Q: What does r2SCAN+SOC give for orthorhombic AuInLa (110) (#62) (8.1 Å slab)?
A: The density of states within about 0.2 eV of the Fermi energy is 0.543 states/eV per atom.

Task: estimate the HSE06 result for the (101) surface of Ir4Cu (I4/m) (9.6 Å film).
Answer: density of states within about 0.2 eV of the Fermi energy 0.564 states/eV per atom

Q: What does HSE12s give for trigonal HfN<sub>2</sub>Ta (10-10) (#164) (5.2 Å slab)?
A: The density of states within about 0.2 eV of the Fermi energy is 0.256 states/eV per atom.

Task: estimate the optB86b-vdW result for CaNiRuGe2 (I-4m2).
Answer: density of states within about 0.2 eV of the Fermi energy 0.383 states/eV per atom

Task: estimate the PBEsol result for the (110) surface of Pt2AuZn3 (P4/mmm) (4.0 Å film).
Answer: density of states within about 0.2 eV of the Fermi energy 0.435 states/eV per atom

Task: estimate the r2SCAN+SOC result for monoclinic LaN<sub>2</sub> (010) (#15) (8.2 Å slab).
Answer: density of states within about 0.2 eV of the Fermi energy 0.572 states/eV per atom

Q: What does rev-vdW-DF2 give for tetragonal In<sub>2</sub>Rh<sub>2</sub>Sn (100) (#127) (7.1 Å slab)?
A: The density of states within about 0.2 eV of the Fermi energy is 0.686 states/eV per atom.

Q: What does r2SCAN give for orthorhombic NbNiSi (100) (#62) (9.3 Å slab)?
A: The density of states within about 0.2 eV of the Fermi energy is 0.660 states/eV per atom.

Q: What does LDA give for orthorhombic AsBaIn (001) (#62) (9.5 Å slab)?
A: The density of states within about 0.2 eV of the Fermi energy is 0.227 states/eV per atom.

Task: estimate the r2SCAN+SOC result for monoclinic NbW<sub>4</sub> (#12).
Answer: density of states within about 0.2 eV of the Fermi energy 0.362 states/eV per atom

Task: estimate the HSE06 result for the (100) surface of ZrPd2Al5 (I4/mmm) (10.2 Å film).
Answer: density of states within about 0.2 eV of the Fermi energy 0.273 states/eV per atom

Q: What does HSEsol give for ScPd2Cu (I4/mmm)?
A: The density of states within about 0.2 eV of the Fermi energy is 0.253 states/eV per atom and the mean Fermi velocity ⟨v<sub>F</sub>⟩ is 8.218 10⁵ m/s.

Task: estimate the HSE12 result for orthorhombic BaGa<sub>2</sub>Mg<sub>5</sub> (010) (#71) (12.2 Å slab) (remark: doubtful).
Answer: density of states within about 0.2 eV of the Fermi energy 0.360 states/eV per atom

Q: What does HSE06 give for the (10-10) surface of SrIn5 (P6/mmm) (17.9 Å film)?
A: The density of states within about 0.2 eV of the Fermi energy is 0.501 states/eV per atom.

Task: estimate the r2SCAN+SOC result for cubic MoPdTi<sub>2</sub> (110) (#225) (8.8 Å slab).
Answer: density of states within about 0.2 eV of the Fermi energy 0.743 states/eV per atom

Q: What does LDA give for tetragonal HfN<sub>5</sub>Ti<sub>2</sub>V<sub>2</sub> (110) (#139) (8.5 Å slab)?
A: The density of states within about 0.2 eV of the Fermi energy is 0.576 states/eV per atom.